Calculations on C substituting for Si at the Σ5 (210)[001] symmetric tilt grain boundary in diamond-cubic Si (charge state 0, one solute atom per 0.99 nm²) with r2SCAN (remark: not checked against measurements) yield a segregation energy from a substitutional site in bulk Si (negative if bound) (most stable site) of -0.43 eV.